Simulation summary

When orthorhombic AgTlSe [Pnma] is calculated with DFT (r2SCAN) (remark: without LO-TO splitting), the highest-frequency Γ mode without LO–TO splitting is 155 1/cm.
When chalcopyrite-type CuPN2 (-0.8% biaxial strain in the (110) plane) is calculated with DFT (r2SCAN) (remark: without LO-TO splitting), the highest-frequency Γ mode without LO–TO splitting is 1028 1/cm.